Computed values

Within rev-vdW-DF2, Hf3Sn3S2Se10 (Cm) is found to have a DOS within ~0.4 eV of EF of 0.327 states/eV per atom.

In3N2Sb (P31m) ([0001] axis strained uniaxially by -1%) was studied in vdW-DF2, where its DOS within ~0.4 eV of EF equals 0.226 states/eV per atom.

Zr5Se6Te4 (P-3m1) ((0001) in-plane biaxial strain of +0.5%) was studied in HSE06, where its DOS within ~0.4 eV of EF equals 0.175 states/eV per atom.

Y3Sc2SiTe5 (C2/m) ((010) in-plane biaxial strain of -0.8%) was studied in HSEsol+SOC, where its DOS within ~0.4 eV of EF equals 0.246 states/eV per atom.

Al6Te7Se (Pm) was studied in rev-vdW-DF2, where its DOS within ~0.4 eV of EF equals 0.206 states/eV per atom.

Within PBEsol, Cu2SiSe3 (Cm) (ordered, space group Cm, 50% unlike pairs) (remark: doubtful: it relaxed to a cell whose proportions differ from the given one's by over 8%) is found to have a DOS within ~0.4 eV of EF of 0.298 states/eV per atom and a configurational energy (Imm2 ordering taken as zero) of 83.55 meV per atom.

Within PBEsol+SOC, Fe3Pd5 (Cmmm) (magnetic ordering: ferromagnetic) is found to have a DOS within ~0.4 eV of EF of 0.917 states/eV per atom, a largest local magnetic moment (spin contribution) of 3.109 Bohr magnetons and a max. abs. orbital moment on a single atom of 0.073 Bohr magnetons.

Within rVV10, InB2N3 (P-6m2) is found to have a DOS within ~0.4 eV of EF of 0.315 states/eV per atom.